DFT results

At the optB88-vdW//rev-vdW-DF2 level, H₂O* → OH* + H* on Rh(111) with 2.5 nm⁻² of preadsorbed N,N'-dimethylacetamidinate (1.57 nm² cell, Me-amd: N,N'-dimethylacetamidinate) (remark: the same calculation in rev-vdW-DF2 missed its lab check on clean surfaces' barriers) shows an activation barrier from the adsorbed reactant of 0.92 eV and a reverse activation barrier from the separately adsorbed products of 0.86 eV.

According to DD-PBE0 on HSE06 geometries, substitutional Si on the Ga site complexed with substitutional Mg on the Ga site in monoclinic gallia (charge +1, spin 1/2, on the Ga site with 4 O at a mean 1.84 Å and the Ga site with 6 O at a mean 2.00 Å, about C1 symmetry, nucleus: Ga with 4 O at 1.81 to 1.92 Å, 1.92 Å from the atom with the most spin) (remark: the isotropic part lacks core polarization) has an isotropic ⁶⁹Ga hyperfine coupling a of -75.8 MHz and an axial ⁶⁹Ga hyperfine coupling b (A∥ = a + 2b) of 2.05 MHz.

According to DFT-r2SCAN, an O vacancy defect complexed with substitutional Nb on the Zr site in monoclinic zirconium oxide (O site (3 × Zr, 2.05–2.16 Å), q = +1) (remark: the vacancy's electrons may be shared out unevenly) has a Bader charge of O (one atom 2.0 Å from the defect's centre, the lower in value of 2 sorts there) of -1.35 e, a Bader charge of O (one atom 2.0 Å from the defect's centre, the higher in value of 2 sorts there) of -1.27 e, a Bader charge of O (one atom 2.1 Å from the defect's centre) of -1.24 e, a Bader charge of O (one atom 2.4 Å from the defect's centre) of -1.35 e, a Bader charge of Zr (one atom 2.5 Å from the defect's centre) of 2.42 e and a Bader charge of Zr (one atom 2.6 Å from the defect's centre) of 2.48 e.

According to DFT-PBEsol, a 4-atom Sn cluster on TiN(111), with a full layer of F in the places of the next N (lowest form found, unreacted with the surface) (remark: the same calculation in r2SCAN+rVV10 missed its lab check; an idealized termination) has an energy to split into adsorbed clusters of 2 and 2 atoms of 4.28 eV.

According to DFT-PBEsol, Bi diffusion along the coincidence interface of Cu(111) with Ru(0001) (matched at 13:12 surface cells, rotated by 16.1°, Ru strained by -2.7% and -2.7%) (remark: the same calculation in r2SCAN missed its lab check; an idealized interface) has a segregation energy from its most stable site in bulk Cu (negative if bound) of -0.49 eV.

According to transition-state theory on r2SCAN+rVV10, the reaction Si-O + CH3OH → Si-OCH3 + H-O of one molecule with one Si-O bond in amorphous HfSiO₄ network (single site picked for low TS energy, d(Si–O) = 1.6 Å, attacked Si coordination 4 O, leaving O coordination 1 Si + 1 Hf, ∠Si–O–Hf = 151°) (remark: not checked against measurements; a learned potential made the glass; other bonds change too; may be several orders of magnitude too high; the search is unsure in glasses with a metal; the attacked bond doesn't fully break; no tunnelling or back reaction) has a log10 of the rate per bond in s⁻¹ (in equilibrium with the gas at 1 bar, 25 °C) of -9.1.

According to harmonic transition-state theory on RPBE//rev-vdW-DF2, RhCl(CO)₂* ⟶ Rh(CO)₂* + Cl* on a 7.6 nm⁻² I-precovered, Si-terminated RhSi(011) surface (MnP type, b < a < c) (in-plane cell area 1.58 nm²) (remark: any barrier to entering the layer is left out; the saddle is mainly another motion than the bond's breaking; may be too fast, as any rise to the separated fragments isn't counted) has a log10 of the reaction probability per collision from the gas (300 °C, if the layer doesn't block it) of -16.4.

At the HSE06 ΔSCF on r2SCAN geometries level, an In atom (with a share of the trapped electrons; neighbours O at 2.16, 2.24, 2.26, 2.48 and 2.49 Å; nearest metal Ga at 2.72 Å; 2.92 Å from the defect) at interstitial H (charge -1; as a hydroxyl; nearest metals Ga at 2.3 Å, Ga at 2.4 Å, In at 2.5 Å, Ga at 2.6 Å and In at 2.9 Å) in amorphous 1:2:1 indium-gallium-zinc oxide (remark: not checked against measurements; a learned potential made the glass; metals trap two of the electrons, and in HSE06 such forms are almost never as stable as charge +1; includes a lasting rearrangement of the glass; without the cell's charged background, about 0.2 eV higher per unit of positive charge) shows a core-level In 3d binding-energy shift (relative to its element's mean in the defect-free film) of -0.07 eV.

At the DD-PBE0 on HSE06 geometries level, an O vacancy defect complexed with substitutional Y on the Hf site in HfZrO₄ (HZO) (Pc, #7) (polar orthorhombic phase, Hf and Zr in alternate (001) planes, charge 0, spin 1/2, on the O site with 2 Hf and 1 Zr at a mean 2.11 Å, about C1 symmetry, nucleus: Y with 7 O at 2.21 to 3.02 Å, part of the defect, 3.8 Å from the atom with the most spin) shows a net spin on the atom (in its Voronoi cell) of 0.192 electrons.

At the DFT-r2SCAN level, Si/Sn co-substituted HfO₂ (monoclinic, P21/c) with cation fractions of 6.25% and 6.25%, respectively (zero pressure, one Hf₂₈Si₂Sn₂O₆₄ SQS) (remark: not checked against measurements) shows a shortest edge of the pseudocubic cell of 5.088 Å, a middle edge of the pseudocubic cell of 5.099 Å and a longest edge of the pseudocubic cell of 5.355 Å.

At the r2SCAN on HSE06 geometries level, substitutional Ni on the Si site in Si₂N₂O (disilicon dinitride oxide) (Cmc2₁, #36) (charge 0, spin 2, about C1 symmetry, nucleus: N with 2 Si at 1.75 to 1.76 Å and 1 Ni at 1.90 Å, 1.9 Å from the atom with the most spin) (remark: in a test radical the isotropic part was over 25% off the all-electron value) shows an isotropic ¹⁴N hyperfine coupling a of 19.1 MHz and an axial ¹⁴N hyperfine coupling b (A∥ = a + 2b) of 6.21 MHz.

According to RPBE//rev-vdW-DF2, atomic H adsorbed on Ru(10-15) precovered with 23.6 B per nm² (1.35 nm² cell) (remark: the same calculation in rev-vdW-DF2 missed its lab check on clean surfaces; the search may have missed a lower arrangement of the layer) has a formation energy (against H2(g)) of -0.68 eV and a change in adsorption energy from the clean surface (positive if weaker) of -0.15 eV.